Simulation summary

With hybrid DFT (HSE06), we obtain for neutral vanadium on the lithium site in VLiN2 in I-42d (supercell of 40 atoms) (remark: doubtful: the moment doesn't fit the electron count, so bands are partly filled on this k-mesh) a calculated widest gap near the Fermi level of 1.026 eV, a calculated gap between filled and empty levels of 0.000 eV, a net spin moment of the cell of 3.75 μB and a largest spin moment on one atom of 1.903 μB.
Calculations on the V_Pt (q = 0) defect in PtHfSi2 in Pmn21 (32-atom host supercell, chemical potentials taken from the elemental phases) with DFT (PBEsol) yield a formation energy of 2.2 eV.
Calculations on AuPdSc2 in P4/mmm with SOGGA11 yield a density of states within about 0.4 eV of the Fermi level of 0.712 states/eV per atom.
With DFT (r2SCAN), we obtain for the V_Se (q = 0) defect (site 2 of 2) in PtSc6P2Se3 in P-1 (supercell of 36 atoms) a density of states within about 0.4 eV of the Fermi level of 0.536 states/eV per atom.
Calculations on the (10-10) PdCo5 surface in P-3m1 (4.4 Å thick film) with MEAM (force field) yield a surface energy of 2.1 J/m2.
With hybrid DFT (HSE06), we obtain for the (11-20) Ga4PdRh2Y surface in R-3m (4.2 Å thick film) a calculated band gap of 0.0 eV.
With HISS, we obtain for a two-dimensional structure of NbHf2Te6 in C2/m (2L) a work function of 4.9 eV.
Calculations on Ga2SeS in R3m with HSE06@PBE yield a calculated smallest direct gap of 2.070 eV.
Calculations on the (111) surface of Na2PdH6 in Fm-3m (16.7 Å film) with HSE12s (remark: doubtful: it includes the strain energy of another functional's geometry) yield a surface energy of 0.2 J/m2.
With DFT (r2SCAN), we obtain for the (100) WTa4 surface in I4/m (7.3 Å thick film) a work function of 4.0 eV.
Calculations on a two-dimensional structure of ReMo3WS10 in Cm (1-layer-thick film) with r2SCAN+D3(BJ) yield a work function of 4.2 eV.
Calculations on Sn3In2Cd2Sr8Si in Fmm2 with DFT (r2SCAN) yield a volume of 35 Å³/atom.
Calculations on the (001) surface of Mg2PdAu8 in C2/m (12.4 Å film) with PET-OMAD-S (machine-learned potential) yield a surface energy of 1.2 J/m2.
With mBEEF, we obtain for Hf2BN in Cmcm (remark: doubtful: it includes the strain energy of another functional's geometry) a formation energy of -1.3 eV/atom.
Calculations on the Pb_Al defect (site 1 of 3) in Al5W in P6322 (substitution level 1/40) with DFT (r2SCAN) yield a substitution energy of 2.8 eV.
Calculations on SnIn2Pd2RhY3 in Amm2 with DFT (PBEsol) yield a formation energy of -0.9 eV/atom.
With DFT (r2SCAN), we obtain for the (110) cubic AlNaCs2F6 surface in Fm-3m (6.1 Å thick film) a surface energy of 0.4 J/m2.
With hybrid DFT (HSE06), we obtain for Pb4SnSSe4 in I4/m a calculated smallest direct gap of 0.554 eV.
With hybrid DFT (HSE06), we obtain for AuCr4GeC2 in P-6m2 a density of states within about 0.2 eV of the Fermi level of 0.546 states/eV per atom.
With BEEF-vdW, we obtain for V3Nb2Ta2C7 in R-3m a density of states within about 0.4 eV of the Fermi level of 0.484 states/eV per atom.
With MS0, we obtain for the (010) Hg4CdSSe4 surface in Imm2 (8.6 Å thick film) (remark: doubtful: it includes the strain energy of another functional's geometry) a surface energy of 0.2 J/m2.
With r2SCAN+rVV10, we obtain for Re substituting for Zr in ZrO2 in Pca21 (1 in 8) (remark: doubtful: it includes the strain energy of another functional's geometry) a substitution energy of 7.9 eV.
With r2SCAN+D3(BJ), we obtain for the (110) AgPtLa2Mg4 surface in Amm2 (7.8 Å thick film) a calculated band gap of 0.0 eV.
Calculations on the (010) surface of Cu2SiSe3 in Cc (5.8 Å film) with PBEsol+U (remark: doubtful) yield a work function of 5.5 eV.
Calculations on the V_Al (q = 0) defect (site 1 of 2) in Al3InP2As2 in Amm2 (supercell of 32 atoms) with DFT (PBEsol) (remark: doubtful) yield a net spin moment of the cell of 0.173 μB and a largest spin moment on one atom of 0.013 μB.
Calculations on the V_Y (q = 0) defect in Rh4YSi2 in P42/mnm (28-atom host supercell, chemical potentials taken from the elemental phases) with DFT (PBEsol) yield a formation energy of 4.9 eV.
Calculations on the Si_Ti (q = 0) defect in PdTi2Si2 in P4/mbm (supercell of 30 atoms) with HSE12s yield a density of states within about 0.4 eV of the Fermi level of 0.407 states/eV per atom.
With hybrid DFT (HSE06), we obtain for a (010)-oriented slab of Hf5ScC6 (t_film ≈ 10 Å, surface ∥ parent {110}_cubic, outermost Hf → Ta) a calculated band gap of 0.0 eV.
Calculations on SnHgCu2Te4 in Fmm2 with HSEsol yield a calculated band gap of 0.3 eV.
With OFR2, we obtain for Fe2MoNbTi2 in C2/m a calculated band gap of 0.0 eV.
With hybrid DFT (HSE06), we obtain for Na2ThF6 in P-31m a formation energy of -3.7 eV/atom.
With DFT (r2SCAN), we obtain for the As_Ge defect (site 1 of 3) in Ni2TiZrGe4 in P4mm (substitution level 1/16) a lattice constant a of 3.735 Å, a lattice constant c of 8.796 Å, a mean distance from the doped site to its 4 nearest neighbours of 2.352 Å and a change in volume per atom of 0.093 %.